DFT results

At the r2SCAN meta-GGA level, tetragonal Mn5PdPt4(312) in P4/m, No. 83 shows an E_vac − E_F of 4.3 eV. According to DFT (PBEsol), the (310) surface of Fe4CoB3 in I4/mcm has an E_vac − E_F of 4.8 eV. At the r2SCAN meta-GGA level, the (041) surface of Th2BC in Cmcm shows an E_vac − E_F of 3.3 eV. According to r2SCAN meta-GGA, the (100) surface of CoGe in P21/c has an E_vac − E_F of 5.0 eV.